{"formula": "amorphous InGaZnO4 (cooled at 3 K/ps)", "case": "O atom (neighbours Ga at 1.79 Å (which has 4 O), Ga at 1.84 Å (4 O), In at 2.23 Å (6 O)), defect-free, quenched sample 5, 1 eV broadening, energy scale calibrated to ZnO's measured peak", "xc": "LAK with a full core hole on r²SCAN geometries", "remark": "such values missed their lab check; a learned potential made the glass", "O K-edge absorption onset at a cross section of 0.25 Mb [eV]": 531.84, "centre of gravity of the oxygen K-edge X-ray absorption spectrum over 528–548 eV [eV]": 538.78, "oxygen K-edge absorption peak energy (1st of 3 peaks) [eV]": 535.2, "absorption peak position E_peak at the O K edge (peak 2 of 3) [eV]": 538.4, "hν at O K-edge XAS peak 3 of 3 [eV]": 546.0}
{"formula": "amorphous gallium zinc oxide with an atomic Ga:Zn ratio of 1:5", "case": "O atom (neighbours Zn at 1.91 Å (which has 4 O), Zn at 1.93 Å (4 O), Zn at 1.95 Å (4 O)), pristine, quenched model 7, 1 eV broadening, energies calibrated against the measured ZnO peak", "xc": "r²SCAN with half a core hole", "remark": "such values missed their lab check; a learned potential made the glass", "O K-edge absorption onset at a cross section of 0.25 Mb [eV]": 531.22, "centre of gravity of the oxygen K-edge X-ray absorption spectrum over 528–548 eV [eV]": 538.50, "oxygen K-edge absorption peak energy (1st of 4 peaks) [eV]": 534.5, "absorption peak position E_peak at the O K edge (peak 2 of 4) [eV]": 537.1, "hν at O K-edge XAS peak 3 of 4 [eV]": 539.4, "position of the 4th of 4 absorption peaks at the O K edge [eV]": 545.0}
{"formula": "amorphous gallium zinc oxide with an atomic Ga:Zn ratio of 2:1", "case": "O atom (neighbours Ga at 1.82 Å (which has 4 O), Ga at 1.88 Å (4 O), Zn at 1.99 Å (4 O)), pristine, quenched model 6, 1 eV broadening, energies calibrated against the measured ZnO peak", "xc": "LAK with a full core hole on r²SCAN geometries", "remark": "such values missed their lab check; a learned potential made the glass", "O K-edge absorption onset at a cross section of 0.25 Mb [eV]": 532.31, "centre of gravity of the oxygen K-edge X-ray absorption spectrum over 528–548 eV [eV]": 539.29, "oxygen K-edge absorption peak energy (1st of 3 peaks) [eV]": 533.6, "absorption peak position E_peak at the O K edge (peak 2 of 3) [eV]": 539.8, "hν at O K-edge XAS peak 3 of 3 [eV]": 542.3}
{"formula": "amorphous indium gallium oxide with an atomic In:Ga ratio of 2:1", "case": "O atom (neighbours Ga at 1.92 Å (which has 5 O), In at 2.06 Å (6 O), In at 2.13 Å (6 O)), pristine, quenched model 3, 1 eV broadening, energies calibrated against the measured ZnO peak", "xc": "LAK with a full core hole on r²SCAN geometries", "remark": "such values missed their lab check; a learned potential made the glass", "O K-edge absorption onset at a cross section of 0.25 Mb [eV]": 531.36, "centre of gravity of the oxygen K-edge X-ray absorption spectrum over 528–548 eV [eV]": 539.01, "oxygen K-edge absorption peak energy (1st of 3 peaks) [eV]": 534.5, "absorption peak position E_peak at the O K edge (peak 2 of 3) [eV]": 539.9, "hν at O K-edge XAS peak 3 of 3 [eV]": 544.3}
{"formula": "amorphous In-Zn oxide (In:Zn = 5:1)", "case": "O atom (of a hydroxyl; neighbours In at 2.27 Å (which has 5 O), In at 2.39 Å (6 O), In at 2.43 Å (6 O); H at 0.976 Å; 0.98 Å from the defect) at interstitial H (charge +1; as a hydroxyl; nearest metals In at 2.4 Å, In at 2.5 Å, In at 2.6 Å, In at 2.8 Å and In at 3.3 Å), 1 eV broadening, energy scale calibrated to ZnO's measured peak", "xc": "r²SCAN with a full core hole", "remark": "such values missed their lab check; a learned potential made the glass", "O K-edge absorption onset at a cross section of 0.25 Mb [eV]": 532.93, "centre of gravity of the oxygen K-edge X-ray absorption spectrum over 528–548 eV [eV]": 538.75, "oxygen K-edge absorption peak energy (1st of 2 peaks) [eV]": 535.7, "absorption peak position E_peak at the O K edge (peak 2 of 2) [eV]": 538.6}
{"formula": "a-InGaZnO (In:Ga:Zn = 2:1:3)", "case": "random O atom, pristine structure", "xc": "LAK with a full core hole on r²SCAN geometries", "remark": "such values missed their lab check; a learned potential made the glass", "O K-edge onset for O bonded to 2 In + 1 Ga + 1 Zn (σ = 0.25 Mb, 1 eV broadening, calibrated to expt. ZnO peak, avg. of 5 sites) [eV]": 532.11, "O K-edge absorption onset averaged over the 8 sites bonded to 2 In and 2 Zn (0.25 Mb threshold, 1 eV broadening, calibrated to the measured ZnO peak) [eV]": 531.66, "O K-edge absorption onset averaged over the 6 sites bonded to 3 In and 1 Zn (0.25 Mb threshold, 1 eV broadening, calibrated to the measured ZnO peak) [eV]": 531.68, "O K-edge onset for O bonded to 1 In + 1 Ga + 1 Zn (σ = 0.25 Mb, 1 eV broadening, calibrated to expt. ZnO peak, avg. of 4 sites) [eV]": 531.89, "O K-edge onset for O bonded to 1 In + 1 Ga + 2 Zn (σ = 0.25 Mb, 1 eV broadening, calibrated to expt. ZnO peak, avg. of 11 sites) [eV]": 532.34, "O K-edge absorption onset averaged over the 4 sites bonded to 1 In and 3 Zn (0.25 Mb threshold, 1 eV broadening, calibrated to the measured ZnO peak) [eV]": 531.83}
{"formula": "amorphous indium zinc oxide with an atomic In:Zn ratio of 1:1", "case": "O atom (neighbours In at 2.03 Å (which has 4 O), In at 2.23 Å (5 O), In at 2.30 Å (6 O), In at 2.32 Å (6 O)), pristine, quenched model 6, 1 eV broadening, energies calibrated against the measured ZnO peak", "xc": "r²SCAN with a full core hole", "remark": "such values missed their lab check; a learned potential made the glass", "O K-edge absorption onset at a cross section of 0.25 Mb [eV]": 530.47, "centre of gravity of the oxygen K-edge X-ray absorption spectrum over 528–548 eV [eV]": 538.29, "oxygen K-edge absorption peak energy (1st of 4 peaks) [eV]": 534.3, "absorption peak position E_peak at the O K edge (peak 2 of 4) [eV]": 537.4, "hν at O K-edge XAS peak 3 of 4 [eV]": 540.4, "position of the 4th of 4 absorption peaks at the O K edge [eV]": 544.4}
{"formula": "amorphous In-Ga-Zn oxide (In:Ga:Zn = 3:2:1)", "case": "O atom (neighbours Ga at 1.83 Å (which has 4 O), Zn at 2.12 Å (5 O), In at 2.19 Å (5 O), Zn at 2.21 Å (5 O)), defect-free, quenched sample 8, 1 eV broadening, energy scale calibrated to ZnO's measured peak", "xc": "r²SCAN with a full core hole", "remark": "such values missed their lab check; a learned potential made the glass", "O K-edge absorption onset at a cross section of 0.25 Mb [eV]": 532.21, "centre of gravity of the oxygen K-edge X-ray absorption spectrum over 528–548 eV [eV]": 538.49, "oxygen K-edge absorption peak energy (1st of 2 peaks) [eV]": 534.1, "absorption peak position E_peak at the O K edge (peak 2 of 2) [eV]": 542.7}
{"formula": "a-InGaZnO (In:Ga:Zn = 2:2:1)", "case": "hydroxyl's O at interstitial H (charge +1)", "xc": "r²SCAN with half a core hole", "remark": "such values missed their lab check; a learned potential made the glass; some sites include a lasting rearrangement of the glass", "site-averaged O K-edge XANES onset energy (33 sites, 0.25 Mb cross-section criterion, 1 eV broadening, energy scale aligned with the measured ZnO peak) [eV]": 533.63, "lowest site-resolved O K-edge NEXAFS onset (33 sites, threshold of 0.25 Mb, spectra broadened by 1 eV and calibrated to the experimental peak of ZnO) [eV]": 532.42, "O K-edge onset (σ = 0.25 Mb, 1 eV broadening, calibrated to expt. ZnO peak, max. of 33 sites) [eV]": 535.08, "1σ dispersion in the onset position of the oxygen K absorption edge over 33 sites [eV]": 0.61, "photon energy at which the O K-edge absorption cross-section rises to 0.25 Mb (mean of the 3 sites where the absorber is bonded to 2 Ga, 1 eV broadening, calibrated on the experimental ZnO peak) [eV]": 534.53}
{"formula": "amorphous In-Ga oxide (In:Ga = 1:1)", "case": "O atom (neighbours Ga at 1.83 Å (which has 4 O), Ga at 1.90 Å (4 O), In at 2.13 Å (6 O)), defect-free, quenched sample 6, 1 eV broadening, energy scale calibrated to ZnO's measured peak", "xc": "LAK with a full core hole on r²SCAN geometries", "remark": "such values missed their lab check; a learned potential made the glass", "O K-edge absorption onset at a cross section of 0.25 Mb [eV]": 532.12, "centre of gravity of the oxygen K-edge X-ray absorption spectrum over 528–548 eV [eV]": 538.70, "oxygen K-edge absorption peak energy (1st of 3 peaks) [eV]": 536.2, "absorption peak position E_peak at the O K edge (peak 2 of 3) [eV]": 538.6, "hν at O K-edge XAS peak 3 of 3 [eV]": 543.4}
{"formula": "a-InGaZnO (In:Ga:Zn = 5:1:6)", "case": "O atom (neighbours Ga at 2.00 Å (which has 5 O), Zn at 2.01 Å (4 O), In at 2.06 Å (4 O), Zn at 2.06 Å (4 O); 1.72 Å from the defect) at an O vacancy (charge +2; the missing O was bonded to 2 In and 2 Zn; nearest metals Zn at 2.2 Å, In at 2.2 Å, Zn at 2.6 Å, In at 2.6 Å and Ga at 3.3 Å), 1 eV broadening, energies calibrated against the measured ZnO peak", "xc": "LAK with a full core hole on r²SCAN geometries", "remark": "such values missed their lab check; a learned potential made the glass", "O K-edge absorption onset at a cross section of 0.25 Mb [eV]": 531.55, "centre of gravity of the oxygen K-edge X-ray absorption spectrum over 528–548 eV [eV]": 538.30, "oxygen K-shell absorption peak energy Ep (only peak) [eV]": 535.5}
{"formula": "amorphous In-Ga oxide (In:Ga = 1:2)", "case": "O atom (neighbours Ga at 1.82 Å (which has 4 O), In at 2.11 Å (6 O), In at 2.14 Å (6 O); 3.88 Å from the defect) at an O vacancy (charge 0; the missing O was bonded to 1 In and 2 Ga; nearest metals Ga at 1.6 Å, Ga at 1.8 Å, In at 2.2 Å, Ga at 3.2 Å and Ga at 3.5 Å), 1 eV broadening, energy scale calibrated to ZnO's measured peak", "xc": "r²SCAN with a full core hole", "remark": "such values missed their lab check; a learned potential made the glass", "O K-edge absorption onset at a cross section of 0.25 Mb [eV]": 531.98, "centre of gravity of the oxygen K-edge X-ray absorption spectrum over 528–548 eV [eV]": 538.56, "oxygen K-edge absorption peak energy (1st of 3 peaks) [eV]": 533.9, "absorption peak position E_peak at the O K edge (peak 2 of 3) [eV]": 535.7, "hν at O K-edge XAS peak 3 of 3 [eV]": 539.2}